DFT results

| Crystal | Space group | System | Theory | Remark | Directionally averaged hole effective mass (harmonic mean) [mₑ] |
|---|---|---|---|---|---|
| double perovskite Sr2CoNbO6 | Fm-3m, no. 225 | - | vdW-DF3-opt2 | doubtful | 2.990 |
| C11H15CuCl2N2O2 | P1, no. 1 | P = 2 GPa | rVV10 | doubtful: the cell isn't fully relaxed | 3.405 |
| BiOF | R-3m | +4.5% shear strain between [1-100] and [0001] | r²SCAN+D3(BJ) | doubtful | 1.674 |
| RTP (RbTiPO5) | - | P = 2.5 GPa | LDA+U | doubtful | 1.993 |